Calculations on BaSrScTiO6 (space group F-43m) with AM05 yield a DOS near EF (about ±0.4 eV) of 0.610 states/eV per atom.
Calculations on monoclinic Pd2Ti (space group C2/m) with AM05 yield a DOS near EF (about ±0.4 eV) of 0.647 states/eV per atom.
Calculations on a neutral N vacancy defect (Vac_N) (site 2 of 2) in tetragonal C2N3Zr5 (space group I4/mmm) (50-atom supercell) with HSE06 yield a DOS near EF (about ±0.4 eV) of 0.234 states/eV per atom.
Calculations on Fe substituting for Pt (next to 12 Pt) in MgPt7 (space group Fm-3m) (14.3% Fe) with LDA yield a DOS near EF (about ±0.4 eV) of 0.858 states/eV per atom, a spin polarization near EF of -12.65 %, a M_tot per cell of 3.886 μ_B and a highest spin moment of any atom of 3.111 μ_B.
With PBEsol, we obtain for a neutral Ti vacancy defect (Vac_Ti) (site 2 of 2) in hexagonal AsC2PTi4 (space group P-6m2) (32-atom supercell) a DOS near EF (about ±0.4 eV) of 0.484 states/eV per atom.
With HSE06, we obtain for Al substituting for B in Mn2Co21B6 (space group Fm-3m) (1 in 6) a DOS near EF (about ±0.4 eV) of 0.291 states/eV per atom, a spin polarization near EF of -27.93 %, a M_tot per cell of 42.63 μ_B and a highest spin moment of any atom of 3.919 μ_B.
With rev-vdW-DF2, we obtain for Ta at the Ti position (Ta_Ti) in trigonal GeSi2Ti3Zr3 (space group P31m) (on 1 of 9 sublattice sites) a DOS near EF (about ±0.4 eV) of 0.720 states/eV per atom.
Calculations on HoB12 (space group Fm-3m) with OFR2 yield a DOS near EF (about ±0.4 eV) of 0.311 states/eV per atom, a spin polarization near EF of -78.08 % and a highest spin moment of any atom of 3.730 μ_B.
With vdW-DF2, we obtain for Au at the Al position (Au_Al) (site 1 of 2) in D022 titanium trialuminide (on 1 of 27 sublattice sites) a DOS near EF (about ±0.4 eV) of 0.545 states/eV per atom.
Calculations on a neutral Pt vacancy in La2PtZn3Ga4 (space group P-4m2) (40-atom cell) with optPBE-vdW yield a DOS near EF (about ±0.4 eV) of 0.463 states/eV per atom.
Calculations on Cr at the Fe position (Cr_Fe) (site 2 of 2) in hexagonal Fe6GeMn (space group P-6m2) (on 1 of 18 sublattice sites) with r2SCAN (remark: doubtful) yield a DOS near EF (about ±0.4 eV) of 0.668 states/eV per atom, a spin polarization near EF of -51.90 %, a M_tot per cell of 54.38 μ_B and a highest spin moment of any atom of 3.792 μ_B.
Calculations on a neutral B vacancy in NpB2 (space group P6/mmm) (24-atom cell) with HSE06 yield a DOS near EF (about ±0.4 eV) of 0.345 states/eV per atom, a M_tot per cell of 0.000 μ_B and a highest spin moment of any atom of 2.742 μ_B.